Simulation summary

| formula | space group | case | functional | result |
|---|---|---|---|---|
| Sn2HgC3N6 | C2/m | - | mTASK | calculated Eg^dir 3.056 eV |
| ordered Ga0.25Al0.75P | No. 25 | -1.5% (100) biaxial strain | PBEsol | energy relative to the unstrained structure 5.281 meV per atom; average in-plane stress (σxx + σyy)/2 (tensile > 0) -2.718 GPa |